First-principles data

compound & case & method & remark & result \\
\hline
gaseous InClBr2 & name: dibromochloroindium & G0W0@ωB97X-D3(BJ)//ωB97X-D3(BJ) & not checked against measurements & binding energy of occupied level 2 counted down from the HOMO, degenerate levels counted once 11.5 eV; binding energy of occupied level 3 counted down from the HOMO, degenerate levels counted once 11.7 eV; binding energy of occupied level 4 counted down from the HOMO, degenerate levels counted once 12.3 eV; binding energy of occupied level 5 counted down from the HOMO, degenerate levels counted once 12.7 eV; binding energy of occupied level 6 counted down from the HOMO, degenerate levels counted once 12.8 eV; binding energy of occupied level 7 counted down from the HOMO, degenerate levels counted once 15.1 eV \\
indium gallium zinc oxide & struck O lattice atom, layered, Ga/Zn-ordered structure, axes b < a < c, bonded to 1 Ga and 3 In, 182-atom cell at 0 K, kicked about 3° off [001], 56° from pointing at a bonded neighbour, on a line that passes 1.7 Å from the O atom 4.5 Å ahead, one trajectory after a recoil of 15.7 eV & r2SCAN molecular dynamics & may be off, as a trajectory didn't conserve energy well & ΔE_pot at 27.37 fs (relative to the pristine crystal) 9.55 eV; ΔE_pot at 43.29 fs (relative to the pristine crystal) 11.63 eV; ΔE_pot at 63.42 fs (relative to the pristine crystal) 9.50 eV; ΔE_pot at 94.01 fs (relative to the pristine crystal) 10.85 eV; ΔE_pot at 139.01 fs (relative to the pristine crystal) 10.79 eV; ΔE_pot at 210.26 fs (relative to the pristine crystal) 10.02 eV \\